{"formula": "NaAlMo2O8", "sg": "C2/c", "xc": "r2SCAN meta-GGA", "lattice vibrational free energy at 50 K [meV per atom]": 74, "lattice vibrational free energy at 100 K [meV per atom]": 73, "lattice vibrational free energy at 200 K [meV per atom]": 62, "lattice vibrational free energy at 298 K [meV per atom]": 45, "lattice vibrational free energy at 600 K [meV per atom]": -42, "lattice vibrational free energy at 1000 K [meV per atom]": -212}